Calculated properties

compound; symmetry; case; method; remark; result
Fe3MnPtNi; P4mm; (110) surface, 3.6 Å film; LDA; doubtful: it includes the strain energy of another functional's geometry; surface energy 3.33 J m⁻²
tetragonal Zr3N4; I4_1/amd; neutral copper interstitial, N-rich limit, 28-atom supercell; LDA; doubtful: it includes the strain energy of another functional's geometry; formation energy E_f 1.62 eV
rhombohedral Be3CdS2Te2(11-20) slab; R3m; thickness t = 7.8 Å; MACE-MPA-0 (machine-learned potential); -; surface energy 0.21 J m⁻²
HfZr2N3; P-3m1; neutral N vacancy (next to 6 Zr), 24-atom cell; GGA-PBEsol; -; "avg. 1NN radial relaxation around the defect (+ outward, − inward) 0.049 angstrom; maximum change in position of a host atom 0.049 angstrom"
TiSn3S6Se2; Cm; -; GGA-PBE; -; "unit-cell edge length a 12.64 angstrom; lattice constant b 7.635 angstrom; c-axis lattice parameter 7.315 angstrom"
CdHgTe2; -; film, in (11-20) orientation,, approx. thickness: 9 Å, orientation: {110} (parent cubic basis), substitution: Se for outermost Te; HSE; -; VBM depth below vacuum 5.78 eV
Ruddlesden–Popper Ba3Zr2O7; -; neutral missing zirconium atom, 24-atom host supercell; r²SCAN; -; "total spin magnetic moment of the cell 4 μB; largest on-site spin moment 0.865 μB"
CrB-type CaSi(001) slab; Cmcm; thickness t = 5.8 Å; r²SCAN; -; E_vac − E_F 3.58 eV
tetragonal LuNi2B2C(100) slab; I4/mmm; thickness t = 3.5 Å; GGA-PBE; -; "average distance from each atom to its closest neighbor 1.805 angstrom; slab thickness between the outermost nuclei 2.023 angstrom; min. internuclear distance 1.477 angstrom"
MoSi4C5; P3m1; N substituting for C (site 5 of 5), 20% N; LAK; -; DOS near E_F (about ±0.4 eV) 0.297 states/eV per atom
monoclinic HfZrO4(010) slab; Pc; thickness t = 15.1 Å; GGA-PBEsol; -; electron affinity χ 3.61 eV
Rh2S3; -; film, in (0001) orientation,, thickness t ≈ 8 Å; WC; -; calculated minimum vertical band gap 0.454 eV